Computed values

Fe3TlTe3 (space group #11)
functional: DFT (r2SCAN)
maximum on-site magnetic moment: 3.03 Bohr magnetons
abs(P(EF)): 21 %

SnCo4TiHf2 (space group #139)
functional: DFT (r2SCAN)
ΔEf: -0.35 eV per atom

AlCoTh (space group #12)
functional: DFT (r2SCAN)
crystal density: 9.01 g/cm^3
cohesive energy Ec: 5.18 eV per atom
density of states at the Fermi level: 0.43 per eV per atom

LuYO2I2 (space group P4mm)
functional: rev-vdW-DF2
crystal density: 6.58 g/cm^3

ordered Au3Se0.5S1.5 (space group #1), compare: mixture
functional: RPBE against the same mixture
E_RPBE(compound) − E_RPBE(competing-phase mixture): 28 meV/atom

PdCo4Sc (space group #187)
functional: DFT (r2SCAN)
crystal density: 7.70 g/cm^3
energy relative to competing phases: 198 meV/atom
cohesive energy Ec: 4.61 eV per atom
density of states at the Fermi level: 0.91 per eV per atom

ordered LiI0.5Br0.5 (space group #166)
functional: DFT (r2SCAN)
magnetic moment: 0.00 μB/atom

EuZnSi (space group P63/mmc)
functional: DFT (PBE)
maximum on-site magnetic moment: 6.74 Bohr magnetons
magnetisation μ0M: 1.24 T
abs(P(EF)): 93 %
energy advantage of parallel spin alignment over the best alternative arrangement: 26 meV per magnetic atom

Ni2MgH6 (space group #227)
functional: DFT (r2SCAN)
crystal density: 3.92 g/cm^3
cohesive energy Ec: 2.71 eV per atom
density of states at the Fermi level: 0.241 per eV per atom

TlRbCl2 (space group #225)
functional: DD-RSH-CAM with spin-orbit coupling
theoretical band-gap energy: 5.67 eV

Mn2LaNaO6 (space group #74)
functional: DFT (PBE)
ΔEf: -1.93 eV per atom

rhombohedral arsenic
functional: r2SCAN+rVV10
ΔEf: 0.00 eV per atom
experimental value: As (γ, yellow, cubic): formation enthalpy 3.5 kcal/mol (298 K, relative to gray alpha As)

In2AlI7 (space group P1)
functional: r2SCAN+rVV10
crystal density: 4.38 g/cm^3
energy relative to competing phases: 51 meV/atom
cohesive energy Ec: 2.53 eV per atom

CaRh3SiB (space group P-6m2)
functional: DFT (r2SCAN)
magnetic moment: 0.00 μB/atom

potassium sulfate (space group #164)
functional: r2SCAN+rVV10
theoretical band-gap energy: 6.09 eV

CoTlO2 (space group #122)
functional: r2SCAN+rVV10
maximum on-site magnetic moment: 2.52 Bohr magnetons
magnetisation μ0M: 0.00 T
abs(P(EF)): 0.0 %
energy advantage of parallel spin alignment over the best alternative arrangement: -294 meV per magnetic atom

BP4S3Br3 (space group P21/m)
functional: r2SCAN+D4
mean atomic volume: 25.6 Å³/atom

RbScS2O8 (space group #12)
functional: an optimally tuned hybrid (PBE-based)
tuned short-range exact-exchange mixing parameter: 40.7 %
spread of the WF selected for tuning: 3.02 Å²

technetium tetrabromide (space group #13)
functional: r2SCAN+rVV10
crystal density: 4.82 g/cm^3
energy relative to competing phases: -150 meV/atom
cohesive energy Ec: 3.08 eV per atom

PbVO(BO3) (space group Pnma)
functional: DFT (r2SCAN)
remark: the magnetic order is undecided
maximum on-site magnetic moment: 1.49 Bohr magnetons
magnetisation μ0M: 0.00 T
energy advantage of parallel spin alignment over the best alternative arrangement: 0.0 meV per magnetic atom

MgMn2Ni4Al (space group P4/mmm)
functional: DFT (r2SCAN)
remark: the magnetic order is undecided
maximum on-site magnetic moment: 3.73 Bohr magnetons
magnetisation μ0M: 0.00 T
abs(P(EF)): 0.0 %
energy advantage of parallel spin alignment over the best alternative arrangement: -1 meV per magnetic atom

Ni4SrSi4 (space group #87)
functional: DFT (r2SCAN)
magnetic moment: 0.00 μB/atom

ordered K0.5Li0.5ScTe2 (space group #166)
functional: r2SCAN+rVV10
ΔEf: -1.43 eV per atom

CsNiSe2H (space group #11)
functional: r2SCAN+rVV10
theoretical band-gap energy: 0.74 eV

Ta3Nd2LaO12 (space group #36)
functional: r2SCAN+rVV10
remark: 4f moments left out
magnetic moment: 0.00 μB/atom

copper(I) bromide (space group #180)
functional: hybrid DFT (HSE06)
theoretical band-gap energy: 1.70 eV
experimental value: CuBr (F-43m): band gap 2.94 eV (298 K)

CdCu2La2 (space group #127)
functional: DFT (r2SCAN)
theoretical band-gap energy: 0.00 eV

Ru9Ca5Si4 (space group #166)
functional: DFT (r2SCAN)
ΔEf: -0.30 eV per atom

Sn3Pt2Y3 (space group #63)
functional: DFT (r2SCAN)
crystal density: 8.99 g/cm^3
energy relative to competing phases: 20 meV/atom
cohesive energy Ec: 5.27 eV per atom
density of states at the Fermi level: 0.29 per eV per atom

MoRb3I3Br3 (space group #173)
functional: r2SCAN+rVV10
theoretical band-gap energy: 2.38 eV

C15 ScAl2 (space group Fd-3m)
functional: DFT (r2SCAN)
crystal density: 3.05 g/cm^3
energy relative to competing phases: -53 meV/atom
cohesive energy Ec: 4.27 eV per atom
density of states at the Fermi level: 0.57 per eV per atom
experimental value: density 3.017 g/cm³ (X-ray density)

Ba3Si8 (space group #155)
functional: DFT (r2SCAN)
magnetic moment: 0.00 μB/atom